When a 2D slab of SnTaTe₄ (+3% equibiaxial in-plane strain) is calculated with DFT (r2SCAN), the average DOS within approximately ±0.2 eV of the Fermi level is 0.394 states/eV per atom, the energy relative to the unstrained structure is 15.05 meV per atom and the mean in-plane 2D stress (positive = tensile) is 1.571 N/m.

We ran DFT-PBE on TaWS3Se in P3m1 (-0.5% biaxial strain in the (0001) plane) and found that its average DOS within approximately ±0.2 eV of the Fermi level is 0.405 states/eV per atom.

We ran DFT-PBEsol on FeO₆Sr₂Ti in Fm3̄m (remark: doubtful) and found that its average DOS within approximately ±0.2 eV of the Fermi level is 0.322 states/eV per atom, its spin polarisation of the electronic states near the Fermi level is -98.84 % and its highest spin moment of any atom is 1.559 μB.

We ran DFT-PBEsol on Ge5Sn in I-4m2 (-0.75% uniaxial strain along [001]) and found that its average DOS within approximately ±0.2 eV of the Fermi level is 0.044 states/eV per atom, its energy relative to the unstrained structure is 0.346 meV per atom and its uniaxial stress (tension positive) is -0.562 GPa.

When MoSi₂Ta in R3̄m is calculated with DFT (r2SCAN), the average DOS within approximately ±0.2 eV of the Fermi level is 0.817 states/eV per atom and the avg. Fermi velocity vF is 3.974 10⁵ m/s.

We ran DFT-PBE on Rh in Fm3̄m and found that its average DOS within approximately ±0.2 eV of the Fermi level is 1.177 states/eV per atom and its avg. Fermi velocity vF is 6.749 10⁵ m/s.

We ran vdW-DF2 on CuTa in R3̄m and found that its average DOS within approximately ±0.2 eV of the Fermi level is 0.810 states/eV per atom, its avg. Fermi velocity vF is 5.188 10⁵ m/s and its E − E(P63/mmc) is -355.1 meV per atom.

When Pd in Fm3̄m is calculated with LAK, the average DOS within approximately ±0.2 eV of the Fermi level is 2.193 states/eV per atom, the avg. Fermi velocity vF is 2.591 10⁵ m/s, the shear modulus (VRH average) is 26.11 GPa, the Young's modulus (Voigt–Reuss–Hill average) is 73.41 GPa, the C11 is 145.1 GPa and the C12 is 122.9 GPa. Experiment gives it a shear modulus of 43.44 GPa (fcc (A1)), a Young's modulus of 124 GPa (in tension), a C11 of 227.1 GPa (fcc, 298 K) and a C12 of 176 GPa (fcc, 298 K).

We ran PBE+SOC on CsCl-type CuZr (+0.75% biaxial strain parallel to (001)) and found that its average DOS within approximately ±0.2 eV of the Fermi level is 1.396 states/eV per atom and its avg. Fermi velocity vF is 2.939 10⁵ m/s.

When Co₂Fe₃Pd in P4/mmm (in the Fe₃Co₂Ni lattice) is calculated with DFT-PBEsol, the average DOS within approximately ±0.2 eV of the Fermi level is 1.048 states/eV per atom, the spin polarisation of the electronic states near the Fermi level is -71.96 % and the highest spin moment of any atom is 2.798 μB.

When bct In is calculated with DFT-PBEsol, the average DOS within approximately ±0.2 eV of the Fermi level is 0.443 states/eV per atom, the avg. Fermi velocity vF is 15.25 10⁵ m/s, the C11 is 54.81 GPa, the C12 is 40.50 GPa, the C13 is 44.01 GPa and the C33 is 50.41 GPa. Measurements on it find a C11 of 45.35 GPa (tetragonal, single crystal, 300 K, adiabatic), a C12 of 40.06 GPa (bct, single crystal, 300 K), a C13 of 40.4 GPa (tetragonal, single crystal, 300 K, adiabatic) and a C33 of 45.15 GPa (bct, single crystal, 300 K).

When HgN₂Ti₂ in P4mm is calculated with DFT (r2SCAN), the average DOS within approximately ±0.2 eV of the Fermi level is 0.461 states/eV per atom.

We ran DFT-PBEsol on MnRhCoSn in F-43m (at 15 GPa) (remark: doubtful) and found that its average DOS within approximately ±0.2 eV of the Fermi level is 0.281 states/eV per atom and its spin polarisation of the electronic states near the Fermi level is 69.56 %.

We ran DFT-PBEsol on N₃Ta₂V in P6̄ (-2.25% biaxial strain parallel to (0001)) (remark: doubtful) and found that its average DOS within approximately ±0.2 eV of the Fermi level is 0.179 states/eV per atom.

We ran BLYP on FeRhGe in P-62m and found that its average DOS within approximately ±0.2 eV of the Fermi level is 0.735 states/eV per atom, its spin polarisation of the electronic states near the Fermi level is -56.33 % and its highest spin moment of any atom is 2.634 μB.

We ran LAK on O₄PtRu in Cmmm and found that its average DOS within approximately ±0.2 eV of the Fermi level is 0.561 states/eV per atom.

We ran LAK on N₃TiWZr in P3m1 and found that its average DOS within approximately ±0.2 eV of the Fermi level is 0.427 states/eV per atom.

We ran DFT-PBEsol on Mn2PtPd5 in P4/mmm and found that its average DOS within approximately ±0.2 eV of the Fermi level is 1.067 states/eV per atom, its spin polarisation of the electronic states near the Fermi level is 8.58 % and its highest spin moment of any atom is 3.811 μB.

When AlAsGaN in P3m1 (-1.6% biaxial strain parallel to (0001)) is calculated with DFT (LDA), the average DOS within approximately ±0.2 eV of the Fermi level is 0.158 states/eV per atom.

When Si₄Ta₃Zr in Pmm2 is calculated with r2SCAN+rVV10, the average DOS within approximately ±0.2 eV of the Fermi level is 0.422 states/eV per atom.

We ran DFT (r2SCAN) on MnPd in P4/mmm (remark: not the ground state) and found that its average DOS within approximately ±0.2 eV of the Fermi level is 0.308 states/eV per atom, its avg. Fermi velocity vF is 6.970 10⁵ m/s, its spin polarisation of the electronic states near the Fermi level is -18.92 % and its highest spin moment of any atom is 4.158 μB. Experiment gives MnPd (CuAuI type, P4/mmm) an ordered moment of 4.4 μB (for Mn, 298 K, neutron diffraction).

When Ni2NCl in P-4m2 is calculated with WC, the average DOS within approximately ±0.2 eV of the Fermi level is 0.504 states/eV per atom and the avg. Fermi velocity vF is 1.447 10⁵ m/s.

We ran revPBE on CoFe₂In in P4/mmm and found that its average DOS within approximately ±0.2 eV of the Fermi level is 0.814 states/eV per atom, its avg. Fermi velocity vF is 2.413 10⁵ m/s, its spin polarisation of the electronic states near the Fermi level is -60.64 % and its highest spin moment of any atom is 2.540 μB.

We ran DFT-PBE on Al₅CoMoTi in P4/mmm (uniaxial strain ε = +1% along [100]) and found that its average DOS within approximately ±0.2 eV of the Fermi level is 0.725 states/eV per atom, its energy relative to the unstrained structure is 0.167 meV per atom and its uniaxial stress (tension positive) is 0.686 GPa.

When SiTa₂ in Fm3̄m is calculated with r2SCAN+rVV10, the average DOS within approximately ±0.2 eV of the Fermi level is 0.568 states/eV per atom and the avg. Fermi velocity vF is 6.252 10⁵ m/s.

When SrHg2As2 in I4/mmm is calculated with DFT-PBEsol, the average DOS within approximately ±0.2 eV of the Fermi level is 0.396 states/eV per atom.

When AsCuRhSb in P3m1 is calculated with DFT-PBE, the average DOS within approximately ±0.2 eV of the Fermi level is 0.646 states/eV per atom and the avg. Fermi velocity vF is 5.267 10⁵ m/s.

We ran r2SCAN+rVV10 on ReSTe in R3m and found that its average DOS within approximately ±0.2 eV of the Fermi level is 0.575 states/eV per atom and its avg. Fermi velocity vF is 4.299 10⁵ m/s.

When HNNb in Pmn2₁ is calculated with DFT (LDA), the average DOS within approximately ±0.2 eV of the Fermi level is 0.722 states/eV per atom.

When a sheet of Ta3TiSe8 is calculated with DFT (LDA), the average DOS within approximately ±0.2 eV of the Fermi level is 0.432 states/eV per atom.

We ran DFT-PBEsol on ordered Ta₀.₅Nb₀.₅C in P4/mmm (remark: doubtful) and found that its average DOS within approximately ±0.2 eV of the Fermi level is 0.341 states/eV per atom.

We ran r2SCAN+D3(BJ) on AgHgN in P-6m2 and found that its average DOS within approximately ±0.2 eV of the Fermi level is 0.097 states/eV per atom.